DFT results

When an O atom (of a hydroxyl; neighbours Zn at 2.05 Å (which has 5 O), In at 2.21 Å (5 O), In at 2.37 Å (6 O); H at 0.981 Å; 0.98 Å from the defect) at interstitial H (charge +1; as a hydroxyl; nearest metals In at 2.6 Å, In at 2.6 Å, Zn at 2.8 Å, In at 2.8 Å and Zn at 3.0 Å) in amorphous InGaZnO4 with a low mass density of 4.75 g cm⁻³ (1 eV line broadening, absolute energy scale set by the measured peak of ZnO) is calculated with r2SCAN with half a core hole (remark: such values missed their lab check; a learned potential made the glass), the O K-edge absorption onset at a cross section of 0.25 Mb is 533.25 eV, the intensity-weighted mean energy of the O K-edge absorption (528–548 eV) is 539.89 eV, the O K-edge XAS peak position (1st of 3 peaks) is 536.5 eV, the O K-edge XAS peak position (peak 2 of 3) is 539.5 eV and the photon energy at the 3rd of 3 O K-edge absorption maxima is 545.8 eV.

We ran PBEsol ΔSCF on HSE06 geometries on an O atom (bonded to 1 Si at 1.61 Å and 2 Hf at 2.25 to 2.31 Å; 4.6 Å from the defect's centre; 0.2 Å into the monoclinic HfO2 from the interface) at an O vacancy with 2 La in place of 2 Hf beside it (charge -1; spin moment 1 μB; 0.9 Å into the monoclinic HfO2 from the interface) in a stack of amorphous SiO2 with a monoclinic HfO2(001) overlayer (remark: atoms' shifts narrowly missed their lab check; one small model of the interface; includes a wider rearrangement of the stack) and found that its O 1s binding energy shift due to initial-state effects, taking as reference the mean line inside the defect-free monoclinic HfO2 layer is -0.33 eV and its final-state component of the O 1s CLS vs. the mean line in the interior of pristine m-HfO2 is 0.63 eV.